* Mg2NiO3 (C2/m, #12), (10-1) facet, terminated by Mg2NiO3 over Mg2NiO3: r2SCAN+U moment within spheres of topmost atoms (Ni) 1.68 μB
* Fe8Al2Si (C2/m, #12), (112) facet, terminated by Fe8Al2Si over Fe8Al2Si: r²SCAN moment within spheres of topmost atoms (Fe) 2.83 μB
* Fe5Ni7 (C2/m, #12), (31-2) facet, terminated by Fe5Ni7 over Fe5Ni7: r²SCAN moment within spheres of topmost atoms (Fe) 3.11 μB, moment within spheres of topmost atoms (Ni) 0.82 μB
* Ba5Ru2O9(O2) (C2/c, #15), (001) facet, terminated by half a layer of O over Ba and O: r²SCAN moment within spheres of topmost atoms (Ru) 1.42 μB
* Mn2AlC (P63/mmc, #194), (10-10) facet, terminated by Al (out of Mn2Al) over 2 Mn (out of Mn2Al) and 2 C: r²SCAN moment within spheres of topmost atoms (Mn) 2.81 μB
* elpasolite Cs2KFeF6, (100) facet, terminated by half a layer of Cs over F: r2SCAN+U moment within spheres of topmost atoms (Fe) 4.06 μB
* SrMo3O6(PO4)2 (P21/m), (100) surface, ending in Sr over O: r2SCAN+U moment within spheres of topmost atoms (Mo) 0.41 μB
* β-BaVSi2O7, (103) facet, terminated by O over O, O and BaSiO: r2SCAN+U moment within spheres of topmost atoms (V) 0.73 μB
* NiTa3S6 (P6322), (0001) surface, ending in half a plane of Ni over 3 S: r²SCAN moment within spheres of topmost atoms (Ni) 0.75 μB
* Sr2GdO4 (Pbam, #55), (101) facet, terminated by O over O and Sr: r²SCAN moment within spheres of topmost atoms (O) 0.10 μB, moment within spheres of topmost atoms (Gd) 6.70 μB
* Mn2O(BO3) (P21/c, #14), (12-1) facet, terminated by O over O, O and 2 O: r2SCAN+U moment within spheres of topmost atoms (Mn) 4.18 μB
* Ni3Mo2O8(TeO3) (C2/m), (11-1) surface, ending in O over O and O: r2SCAN+U moment within spheres of topmost atoms (Ni) 1.67 μB
* orthorhombic MnFeP (Pnma), (001) surface, ending in Mn over P: r²SCAN moment within spheres of topmost atoms (Mn) 3.57 μB, moment within spheres of topmost atoms (Fe) 2.55 μB
* CoV2S4 (C2/m, #12), (110) facet, terminated by S over V: r²SCAN moment within spheres of topmost atoms (V) 0.85 μB, moment within spheres of topmost atoms (Co) 2.05 μB
* Sr2RhIrO6 (C2/m, #12), (010) facet, terminated by Sr2RhIrO6 over Sr2RhIrO6: r²SCAN moment within spheres of topmost atoms (Rh) 0.66 μB, moment within spheres of topmost atoms (Ir) 0.33 μB
* Sr2CuFeO3S (P4/nmm, #129), (101) facet, terminated by O over Fe: r²SCAN moment within spheres of topmost atoms (Fe) 3.53 μB
* MnU2N3 (Immm, #71), (011) facet, terminated by half a layer of Mn over N: r²SCAN moment within spheres of topmost atoms (Mn) 3.77 μB, moment within spheres of topmost atoms (U) 1.32 μB
* UGeS (P4/nmm, #129), (100) facet, terminated by UGeS over UGeS: r²SCAN moment within spheres of topmost atoms (U) 2.34 μB
* MnGe(BO3)2 (R-3), (0001) surface, ending in half a plane of Mn over BO3: r2SCAN+U moment within spheres of topmost atoms (Mn) 3.94 μB
* Sc3FeSi3 (C2/m, #12), (001) facet, terminated by ScSi over Sc: r²SCAN moment within spheres of topmost atoms (Fe) 1.75 μB
* cerium orthoniobate (C2/c, #15), (11-1) facet, terminated by O over Ce: r2SCAN+U moment within spheres of topmost atoms (Ce) 0.93 μB
* La2MgIrO6 (P21/c), (11-3) surface, ending in O over 3 O: r²SCAN moment within spheres of topmost atoms (Ir) 0.42 μB
* AgSiTeO6 (C2/c, #15), (010) facet, terminated by Si over 2 O and 2 O: r²SCAN moment within spheres of topmost atoms (Ag) 0.39 μB
* Y3CoSi3 (C2/m, #12), (20-1) facet, terminated by Y over Y and YSi: r²SCAN moment within spheres of topmost atoms (Co) 1.18 μB
* Mg3MnO2(BO3)2 (C2/m), (111) surface, ending in O over half a plane of Mg2B2, O, O, O and MgMn: r2SCAN+U moment within spheres of topmost atoms (Mn) 2.62 μB
* MnPO4·H2O (C2/c, #15), (001) facet, terminated by half a layer of Mn over O: r2SCAN+U moment within spheres of topmost atoms (Mn) 3.20 μB
* PrCo2In (Pmma), (001) surface, ending in In over Pr: r²SCAN (remark: 4f moments left out) moment within spheres of topmost atoms (Co) 1.82 μB
* CuNiS2 (Cmc21, #36), (010) facet, terminated by S over Ni: r²SCAN moment within spheres of topmost atoms (Ni) 0.00 μB
* BaGdFe2O5 (Pmma, #51), (001) facet, terminated by half a layer of Ba2O2 over Fe: r2SCAN+U moment within spheres of topmost atoms (Fe) 3.67 μB, moment within spheres of topmost atoms (Gd) 6.88 μB
* CeIr2 (Fd-3m), (110) surface, ending in half a plane of CeIr over Ir: r²SCAN moment within spheres of topmost atoms (Ce) 0.85 μB
* Ba4FeTaO8 (Cmmm, #65), (010) facet, terminated by Ba2O2 over FeTaO4: r2SCAN+U moment within spheres of topmost atoms (Fe) 3.95 μB
* ZrV2 (P63/mmc, #194), (10-10) facet, terminated by Zr2V over 2 V: r²SCAN moment within spheres of topmost atoms (V) 1.93 μB